| formula | space group | case | functional | remark | result |
|---|---|---|---|---|---|
| FeB-type TiSi | Pnma | +4.5% shear strain between [010] and [001] | LDA | - | D(E) averaged from about 0.2 eV below to about 0.2 eV above EF 0.325 states/eV per atom |
| Ga1 In3 N2 Sb2 | Pm | uniaxial strain ∥ [001]: +2.4% | GGA-PBEsol | - | average volume per atom 21.1 Å³ per atom |
| In1 Pd3 | Fm-3m | - | AM05 | - | D(E) averaged from about 0.2 eV below to about 0.2 eV above EF 0.411 states/eV per atom; average Fermi velocity 6.516 10⁵ m/s |
| SrLaPSe | R3m | - | PBEsol+D3(BJ) | doubtful: it includes the strain energy of another functional's geometry | enthalpy of formation -1.74 eV/atom |